Calculated properties

| Formula | Space group | Theory | Result |
|---|---|---|---|
| BiSbF | P21/c, #14 | r2SCAN+rVV10 | formation energy -1.1 eV/atom |
| YPO4 | Cmcm | DD-r2SCANH with spin-orbit coupling | excess of the least direct gap over the band gap by DD-r2SCANH 0.18 eV |
| AgZrNS (001) | Pmmn, #59 | r²SCAN | ionization energy 4.5 eV |
| Y2RuO6 | C2/c, #15 | r²SCAN | largest atomic moment 0.85 μB; magnetisation 0.00 T; lead of parallel spins over the best other order -9 meV per magnetic atom |
| MnGa3 | P42/mnm, #136 | r²SCAN | volume 17 Å³/atom |
| Li4InO2 | C2/m, #12 | r²SCAN | net magnetic moment 0.0 μB/atom |
| SrMo2SnAs6 | P-1 | r²SCAN | volume 23 Å³/atom |
| Ag4NiTe4 | P-43m, #215 | r2SCAN+rVV10 | formation energy 0.0 eV/atom |
| TaGa2Ge2 | Pnma, #62 | r²SCAN | formation energy -0.1 eV/atom |
| VAs2O6 | P1, #1 | r2SCAN+U | net magnetic moment 0.2 μB/atom |
| ZrTi3CrMn3Fe4 (11-2) | Pm, #6 | r²SCAN | surface energy 2.4 J/m2 |
| CuSeS3 | C2, #5 | r2SCAN+rVV10 | volume 23 Å³/atom |